Computed values

## BPSG dielectric containing three boron and two phosphorus atoms per 14 silicon atoms (represented by Si28B6P4O75), reaction P-O + H2S → P-SH + H-O of one molecule with one P-O bond, one 1.57 Å target bond screened for a low TS and a low product, attacked P coordinated by 4 O, leaving O coordinated by 1 P and 1 Si at 151° to the bond
r²SCAN+rVV10 results
remark: the glass is a bond-switching model; other bonds change too; the highest of 2 saddles; a higher saddle may lie on the way
zero-point correction to the transition-state energy (relative to the free gas and the empty glass): 0.10 eV